Calculated properties

## Li₂IrReO₆ in R-3
revPBE results
theoretical energy gap between occupied and unoccupied states: 0.173 eV

## RuCu₂Al₆ in P-3m1, neutral aluminum on the ruthenium site, 36-atom cell, from the pure elements
DFT (PBE) results
remark: doubtful: it includes the strain energy of another functional's geometry
E_f: 1.3 eV